At the RPBE level, a supported Ru_5 cluster on bare TiN(111), Ti-terminated (unreacted adsorbed state) (remark: the same calculation in r2SCAN+rVV10 missed its lab check; a much lower form may have been missed; a larger cell may hold a lower, longer shape; the slab's magnetism may be an artefact; the heaped form may be barely stable, or a saddle) shows an energy of the heaped or upright form less the flat-lying form of 4.90 eV.

At the r2SCAN+rVV10 level, Al_4 on clean Si(100)-p(2×2) with buckled dimers (unreacted adsorbed state) (remark: this method missed its lab check; the flat form isn't level) shows an energy of the heaped or upright form less the flat-lying form of 1.61 eV.